First-principles data

Compound  Symmetry  System  Method  Remark  Result  experiment
orthorhombic Zr2Co2Cu  No. 71  -  EAM (force field)  doubtful: it relaxed to a cell whose proportions differ from the given one's by over 8%; without LO-TO splitting  highest zone-center phonon frequency 316 cm⁻¹  -
orthorhombic SnTe  No. 62  +1% uniaxial strain along [010]  HSE06  -  calculated smallest direct gap 0.909 eV  unstrained SnTe (rock-salt, Fm-3m): band gap = 0.3 eV (0 K, direct)
B2NSb  -  sheet, +2.25% biaxial strain in its plane  PET-MAD-S 1.6 (machine-learned potential)  -  energy relative to the unstrained cell 10.34 meV/atom; mean in-plane stress, positive in tension 2.174 N/m  -
rhombohedral Mg3Hg2SeTe4  No. 160  +2% biaxial strain in the (0001) plane, other dimensions held  MACE-MPA-0+D3(BJ) (machine-learned potential)  -  energy relative to the unstrained cell 7.506 meV/atom; mean in-plane stress, positive in tension 1.742 GPa  -